At the HSE06 hybrid DFT level, GaMg2N4Sb [Pc] shows a computed minimum vertical gap between the valence and conduction bands of 2.89 eV.